Calculated properties

Experimentally, SnO2 (P42/mnm) at ambient pressure has a band gap of 3.5 eV (approximate). When rutile SnO2 in P42/mnm (at 8 GPa) is calculated with PBE0@PBE, the theoretical Eg^dir is 3.891 eV.